Within r²SCAN, ordered Sn0.25Ge0.5Si0.25Te2 [No. 81] (remark: doubtful: it relaxed to a cell whose proportions differ from the given one's by over 8%) is found to have a C13 of 14.80 GPa, a C33 of 24.89 GPa, a C44 of 15.69 GPa, a Voigt-Reuss-Hill Poisson ratio ν_VRH of 0.245, a polycrystalline longitudinal sound velocity of 2.291 km/s and a polycrystalline shear wave velocity of 1.331 km/s.
Within GGA-PBEsol, Ba3Hf2SnO9 [No. 164] is found to have a Voigt–Reuss–Hill shear modulus of 100.6 GPa, a VRH Young's modulus of 250.7 GPa, a C11 of 295.2 GPa, a C12 of 95.54 GPa and a C13 of 102.2 GPa.